When fcc La (space group Fm-3m) is calculated with r²SCAN, the electrons per atom (filled shells, La 5d) is 2.3, the band centre from the Fermi level (filled shells, La 5d) is -0.87 eV, the electrons per atom (filled shells, La 4f) is 0.1 and the band centre from the Fermi level (filled shells, La 4f) is -0.55 eV.
When Y2Cu4GaGe3 (space group P-4m2) is calculated with r²SCAN, the electrons per atom (filled shells, Y 4d) is 2.2, the band centre from the Fermi level (filled shells, Y 4d) is -2.69 eV, the electrons per atom (filled shells, Cu 3d) is 9.7, the band centre from the Fermi level (filled shells, Cu 3d) is -3.68 eV, the electrons per atom (filled shells, Ga 4s) is 1.2 and the band centre from the Fermi level (filled shells, Ga 4s) is -6.84 eV.
When AcMg4In2 (space group R-3m) is calculated with r²SCAN, the electrons per atom (filled shells, In 5p) is 3.3 and the band centre from the Fermi level (filled shells, In 5p) is -2.07 eV.
We ran r²SCAN on Pd2Au8In (space group C2/m) and found that its electrons per atom (filled shells, In 5p) is 2.4 and its band centre from the Fermi level (filled shells, In 5p) is -4.55 eV.